DFT results

Ni (Fm3̄m, No. 225), Cd impurity on the (100) surface, Cd adsorbed on the terrace of unreconstructed stepped (9 1̄ 1), with 11.0 Å terraces and step edges parallel to [011], one adatom every 7.3 Å along the step direction / DFT (PBEsol) / atomic magnetic moment of cadmium: 0.0 μB